DFT results

Q: What does r2SCAN+rVV10 give for the initially clean SrO-terminated tetragonal SrTiO3(001) slab with 2.5 HBr per square nanometre adsorbed (1.21 nm² supercell)?
A: The mean Bader charge (added Br bonded to 2 Sr) is -0.78 e and the mean Br-Sr bond length (added Br bonded to 2 Sr) is 3.107 Å.